Calculated properties

L12 Ni3Fe in Pm-3m by PET-OMat-S (machine-learned potential) -> longitudinal sound velocity v_l (polycrystalline) 5.739 km/s, polycrystalline shear wave velocity 3.298 km/s, Debye temperature from elastic constants 490.3 K [measured: Ni3Fe (phase not stated): Debye temperature 400 K (calorimetric, approximate value, specific heat)]